ωB97X-D3(BJ) gives gaseous CH2Cl (name: chloromethyl radical) a zero-point vibrational energy (ZPVE) of 0.625 eV.